Calculated properties

With r2SCAN molecular dynamics, we obtain for one impact of a neutral 25 eV Ne atom on bare Cu(111) (incident along the normal, on a line that passes 0.71 Å from Cu at the top and 1.90 Å from Cu at the top, slab at 0 K, at the moment of the greatest force on the projectile) (remark: the pseudopotentials make the closest collision's repulsion too low; one trajectory, not a mean) a distance from the projectile to the nearest Cu atom of 1.23 Å, a depth of the projectile (below the host's highest atom, negative above it) of -0.86 Å and a kinetic energy of the projectile of 7.93 eV.